Calculated properties

Task: estimate the r²SCAN+rVV10 result for SrGaGeH [P3m1].
Answer: magnetic moment per atom 0.00 μB/atom

Q: What does r²SCAN+rVV10 give for Ge6SiAs4 [Cm]?
A: The mass density is 5.06 g/cm^3, the formation energy ΔEcp relative to the most competing phases is 41 meV atom⁻¹ and the cohesive energy is 3.78 eV per atom.

Q: What does r²SCAN give for RhIrO4 [Cmmm] (remark: the magnetic order is undecided)?
A: The magnetic moment per atom is 0.07 μB/atom.

Task: estimate the PBE result for YBeSi [P63/mmc].
Answer: volume per atom 17.4 Å³/atom